Simulation summary

[LDA] ordered CuSn0.5Si0.5P2 [Aem2]: electronic DOS in a window of about ±0.4 eV centered on the Fermi energy = 0.395 states/eV per atom
[mBEEF] Ti2TaAlIr4Co8 [Fmm2]: net magnetization = 0.68 μB/atom
[PBEsol] ordered Mg0.5Cd0.5CoO2 [Cmmm]: mean atomic volume = 10.1 Å^3/atom
[PET-OMat-S (machine-learned potential)] RhPd3 [C2/m]: mean atomic volume = 15.0 Å^3/atom
[PBEsol] LiYTi2O6 [R3] (remark: doubtful): hole effective mass (harmonic mean over directions) = 6.502 m₀
[HSE06] ordered PbS0.4Se0.4Te0.2 [C2/m]: calculated band gap = 0.86 eV
[RPA@r²SCAN] Zr2Ta2NbCo [C2/m]: formation enthalpy = -0.08 eV per atom
[r2SCAN] Ag3P11 [Cm], ε_biax = -1.5% in the (001) plane: longest Ag bond length in the first coordination shell = 2.587 angstrom, strain perpendicular to the (001) plane = 1.309 %